Computed values

Compound; Space group; System; Functional; Remark; Isotropic component of the ¹⁷⁷Hf hyperfine tensor [MHz]; Axial part (A∥ − A_iso)/2 of the ¹⁷⁷Hf hyperfine tensor [MHz]
monoclinic HfO2; -; substitutional N impurity at the O site, charge +2, spin 1/2, on the O site with 3 Hf at a mean 2.08 Å, about C1 symmetry, nucleus: Hf with 7 O at 2.03 to 2.26 Å, 3.09 Å from the atom with the most spin; hybrid DFT (HSE06); the isotropic part lacks core polarization; 24.6; 2.59
ordered Hf0.5Zr0.5O2; Pc; substitutional Fe impurity at the Hf site, polar orthorhombic phase, Hf and Zr in alternate (001) planes, charge 0, spin 3, about C1 symmetry, nucleus: Hf with 7 O at 2.02 to 2.31 Å, 4.0 Å from the atom with the most spin; hybrid DFT (HSE06); "hardly checked against measurements for such a metal; a lower, rearranged state exists; the isotropic part lacks core polarization"; -1.99; 0.04